Simulation summary

CdZnS2 (space group Ima2), -1.5% biaxial strain in the (100) plane by PBE → atomic volume 22.6 A^3/atom
trigonal Ag2PdSn (space group No. 156) by PBEsol → formation energy per atom -0.05 eV atom⁻¹
trigonal Ag2IPbSb (space group No. 156) by r2SCAN+rVV10 → calculated minimum direct band gap 0.963 eV
trigonal B2InN2P (space group No. 156) by MACE-MPA-0 (machine-learned potential) (remark: doubtful: it relaxed to a cell whose proportions differ from the given one's by over 8%) → arithmetic mean of the Voigt and Reuss shear moduli 60.93 GPa, Young's modulus (Voigt–Reuss–Hill average) 164.6 GPa, stiffness matrix element C11 267.5 GPa, stiffness matrix element C12 133.8 GPa, stiffness matrix element C13 151.9 GPa, stiffness matrix element C33 243.1 GPa
orthorhombic AlAs2In2Sb (space group No. 44) by PBEsol → lowest ω_opt(Γ) (< 0 if imaginary) 43.47 1/cm
monoclinic HfPtS4 (space group No. 10), ε_[100] = -2%, uniaxial by MACE-MPA-0+D3(BJ) (machine-learned potential) → atomic volume 19.7 A^3/atom
hexagonal Fe3GeZr2 (space group No. 194), -1.2% biaxial strain parallel to (0001) by r2SCAN (remark: doubtful) → atomic volume 14.8 A^3/atom
tetragonal AlLiO6Zr2 (space group No. 123) by PBE → atomic volume 13.5 A^3/atom
tetragonal MnZn3 (space group No. 123), -0.8% biaxial strain parallel to (001) by PBE → out-of-plane strain normal to (001) 0.794 %
trigonal Mo2O8ScTl (space group No. 164), ε_[0001] = -2.4%, uniaxial by PBEsol → ⟨ε_⊥⟩ 0.383 %
tetragonal I6LiNaO16 (space group No. 81) by HSE06+D3(BJ) → calculated E_gap 4.31 eV
rhombohedral C2CuInO6 (space group No. 148), pressurized to 3 GPa by PBEsol → relative volume variation -2.931 %